First-principles data

near-interfacial V_O defect containing 2 added F atoms, a-HfO2 on a-InGa3Zn2O8, depth in a-HfO2 = 2.0 Å, relative to interface 1 by r2SCAN (remark: one site in one model; a metastable level in HSE06; the glass itself may hold the carrier; includes a wider rearrangement of the stack; the same calculation in HSE06 missed its lab check) -> +2/+1 trap level above the valence band edge of amorphous InGa3Zn2O8 0.90 eV
O vacancy with added N near the amorphous Al2O3/amorphous InGa3Zn2O8 interface, depth in a-Al2O3 = 0.4 Å, relative to interface 2 by HISS (remark: one site in one model; includes a wider rearrangement of the stack; the same calculation in HSE06 missed its lab check) -> +3/+2 trap level above the valence band edge of amorphous InGa3Zn2O8 2.53 eV, +2/+1 trap level above the valence band edge of amorphous InGa3Zn2O8 2.64 eV, +1/-1 trap level above the valence band edge of amorphous InGa3Zn2O8 3.26 eV